Calculated properties

Compound  System  Functional  Remark  Result
gaseous InH2(PH3)  name: dihydrido(phosphine)indium  r2SCAN-D4//ωB97X-D3(BJ)  not checked against measurements  ionisation energy (vertical) 6.77 eV; ionization energy (adiabatic) 5.94 eV; vertical electron affinity (VEA) 0.64 eV; adiabatic EA 1.16 eV; negative-ion vertical detachment energy 1.62 eV
gaseous Si(GeH3)(OMe)3  name: (germyl)trimethoxysilane  B2GP-PLYP-D3(BJ)//ωB97X-D3(BJ)  not checked against measurements  ionisation energy (vertical) 9.60 eV; ionization energy (adiabatic) 8.42 eV
gaseous SbHMe2  name: hydridodimethylantimony  CCSD(T)//ωB97X-D3(BJ)  not checked against measurements  ionisation energy (vertical) 8.74 eV; ionization energy (adiabatic) 8.24 eV
gaseous CH2BrI  name: bromoiodomethane  PBE0-D3(BJ)//ωB97X-D3(BJ)  -  ionisation energy (vertical) 9.44 eV
gaseous CuCl  name: copper monochloride  CCSD(T)//ωB97X-D3(BJ)  -  ionisation energy (vertical) 10.13 eV
gaseous SiHCl2  name: dichlorosilyl radical  B2GP-PLYP-D3(BJ)//ωB97X-D3(BJ)  not checked against measurements  ionisation energy (vertical) 8.92 eV; vertical electron affinity (VEA) 1.36 eV; negative-ion vertical detachment energy 2.99 eV
gaseous Mo(NtBu)2H2  name: bis(tert-butylimido)dihydridomolybdenum  PBE0-D3(BJ)//ωB97X-D3(BJ)  not checked against measurements  ionisation energy (vertical) 8.63 eV; ionization energy (adiabatic) 8.00 eV; vertical electron affinity (VEA) 0.74 eV; adiabatic EA 1.26 eV; negative-ion vertical detachment energy 1.81 eV
gaseous ReOCl3  name: trichlorooxorhenium  r2SCAN-D4//ωB97X-D3(BJ)  not checked against measurements  ionisation energy (vertical) 8.75 eV; ionization energy (adiabatic) 8.60 eV; vertical electron affinity (VEA) 2.09 eV; adiabatic EA 2.36 eV; negative-ion vertical detachment energy 2.65 eV
gaseous GaMe(OH)2  name: dihydroxo(methyl)gallium  B2GP-PLYP-D3(BJ)//ωB97X-D3(BJ)  not checked against measurements  ionisation energy (vertical) 11.09 eV; ionization energy (adiabatic) 9.95 eV; adiabatic EA 0.13 eV; negative-ion vertical detachment energy 1.14 eV
gaseous Ti(OiPr)3  name: triisopropoxotitanium  r2SCAN-D4//ωB97X-D3(BJ)  not checked against measurements  ionisation energy (vertical) 6.34 eV; ionization energy (adiabatic) 6.06 eV; adiabatic EA 0.01 eV; negative-ion vertical detachment energy 0.13 eV
gaseous Si(SiMe3)F3  name: trifluoro(trimethylsilyl)silane  B2GP-PLYP-D3(BJ)//ωB97X-D3(BJ)  -  ionisation energy (vertical) 10.50 eV; ionization energy (adiabatic) 9.38 eV
gaseous SnH2(thf)  name: dihydrido(tetrahydrofuran)tin  r2SCAN-D4//ωB97X-D3(BJ)  not checked against measurements  ionisation energy (vertical) 7.60 eV; adiabatic IE to a weakly bound cationic complex of fragments 6.68 eV; AEA (anion consists of loosely bound fragments) 0.88 eV; anion vertical detachment energy (anion consists of loosely bound fragments) 1.58 eV